Calculated properties

When Ta2Rh2CuAu (P4mm) (2 + 2 superlattice) is calculated with DFT-r2SCAN, the volumetric mass density is 14.78 g/cm3, the average distance from each atom to its closest neighbor is 2.676 Å, the a-axis length is 3.324 Å, the cell parameter along the c axis is 16.85 Å, the average nearest-neighbor distance around Au (CN = 10) is 2.828 Å and the average nearest-neighbor distance around Cu (CN = 10) is 2.709 Å.
When Pt2CoMnFe4 (P-6m2) (1:1 superlattice) is calculated with DFT-PBEsol (remark: doubtful), the volumetric mass density is 12.41 g/cm3, the average distance from each atom to its closest neighbor is 2.491 Å, the a-axis length is 2.612 Å, the cell parameter along the c axis is 16.47 Å, the average nearest-neighbor distance around Co (CN = 12) is 2.536 Å and the average nearest-neighbor distance around Mn (CN = 12) is 2.527 Å.
We ran DFT-r2SCAN on WMoB2O8 (P-4) (2:2 superlattice) and found that its volumetric mass density is 3.930 g/cm3, its average distance from each atom to its closest neighbor is 1.524 Å, its a-axis length is 5.321 Å, its cell parameter along the c axis is 12.82 Å, its average nearest-neighbor distance around W (CN = 4) is 1.830 Å and its average nearest-neighbor distance around Mo (CN = 4) is 1.830 Å.
When ordered InBr0.5Cl0.5 (Pmmm) (3:3 superlattice) is calculated with DFT-PBEsol, the volumetric mass density is 4.397 g/cm3, the average distance from each atom to its closest neighbor is 3.156 Å, the a-axis length is 4.502 Å, the lattice constant b is 6.414 Å, the cell parameter along the c axis is 13.53 Å and the average nearest-neighbor distance around Br (CN = 6) is 3.231 Å.
We ran DFT-r2SCAN on NiPtIr2 (I-4m2) and found that its volumetric mass density is 19.49 g/cm3, its average distance from each atom to its closest neighbor is 2.677 Å, its a-axis length is 3.786 Å, its cell parameter along the c axis is 7.585 Å and its average nearest-neighbor distance around Pt (CN = 12) is 2.679 Å.
When Al2Co3Ni (P4/mmm) is calculated with DFT-PBEsol, the volumetric mass density is 7.266 g/cm3, the average distance from each atom to its closest neighbor is 2.419 Å, the a-axis length is 2.827 Å, the cell parameter along the c axis is 8.278 Å and the average nearest-neighbor distance around Ni (CN = 8) is 2.391 Å.
We ran DFT-r2SCAN on Ga2InAuLa (Imm2) and found that its volumetric mass density is 8.851 g/cm3, its average distance from each atom to its closest neighbor is 2.723 Å, its a-axis length is 4.378 Å, its lattice constant b is 4.497 Å, its cell parameter along the c axis is 11.25 Å and its average nearest-neighbor distance around Au (CN = 5) is 2.636 Å.
When PdNbTa (P4/nbm) (2:2 superlattice) is calculated with DFT-r2SCAN, the volumetric mass density is 12.11 g/cm3, the average distance from each atom to its closest neighbor is 2.662 Å, the a-axis length is 6.385 Å, the cell parameter along the c axis is 10.24 Å, the average nearest-neighbor distance around Ta (CN = 15) is 3.091 Å and the average nearest-neighbor distance around Nb (CN = 15) is 3.109 Å.
When HgAsP (I2_12_12_1) is calculated with DFT-r2SCAN, the volumetric mass density is 6.982 g/cm3, the average distance from each atom to its closest neighbor is 2.427 Å, the a-axis length is 4.672 Å, the lattice constant b is 7.629 Å, the cell parameter along the c axis is 8.179 Å and the average nearest-neighbor distance around Hg (CN = 4) is 2.702 Å.
When CoScBC (Pmm2) (1:1 superlattice) is calculated with DFT-PBEsol, the volumetric mass density is 4.904 g/cm3, the average distance from each atom to its closest neighbor is 1.839 Å, the a-axis length is 3.228 Å, the lattice constant b is 4.577 Å, the cell parameter along the c axis is 5.807 Å and the mean C NN distance is 1.376 Å.
When AlInSe2 (Pmmm) (3 + 3 superlattice) is calculated with DFT-r2SCAN, the volumetric mass density is 5.187 g/cm3, the average distance from each atom to its closest neighbor is 2.632 Å, the a-axis length is 3.656 Å, the lattice constant b is 5.685 Å, the cell parameter along the c axis is 13.85 Å and the average nearest-neighbor distance around In (CN = 6) is 3.224 Å.
When Ir6MoMn (P-6m2) (1:1 superlattice) is calculated with DFT-r2SCAN, the volumetric mass density is 18.98 g/cm3, the average distance from each atom to its closest neighbor is 2.701 Å, the a-axis length is 5.485 Å, the cell parameter along the c axis is 4.380 Å, the average nearest-neighbor distance around Mo (CN = 12) is 2.724 Å and the average nearest-neighbor distance around Mn (CN = 12) is 2.720 Å.
When GaTa3 (Cmcm) is calculated with DFT-r2SCAN, the volumetric mass density is 14.83 g/cm3, the average distance from each atom to its closest neighbor is 2.767 Å, the a-axis length is 6.205 Å, the lattice constant b is 9.498 Å, the cell parameter along the c axis is 4.654 Å and the average nearest-neighbor distance around Ga (CN = 12) is 2.909 Å.
We ran DFT-PBEsol on NiCoSi2 (P2_1/m) (2:2 superlattice) and found that its volumetric mass density is 6.510 g/cm3, its average distance from each atom to its closest neighbor is 2.319 Å, its a-axis length is 4.704 Å, its lattice constant b is 2.848 Å, its cell parameter along the c axis is 6.618 Å and its β angle of the conventional unit cell is 90.10 deg.
When Hf4IrNi2Zn (R-3m) is calculated with DFT-r2SCAN, the volumetric mass density is 13.51 g/cm3, the average distance from each atom to its closest neighbor is 2.680 Å, the a-axis length is 4.501 Å, the cell parameter along the c axis is 22.89 Å and the average nearest-neighbor distance around Hf (CN = 14) is 2.982 Å.
We ran DFT-r2SCAN on Al2AuAg (Pm) (1:1 superlattice) and found that its volumetric mass density is 8.748 g/cm3, its average distance from each atom to its closest neighbor is 2.631 Å, its a-axis length is 6.481 Å, its lattice constant b is 3.203 Å, its cell parameter along the c axis is 6.575 Å and its β angle of the conventional unit cell is 93.57 deg.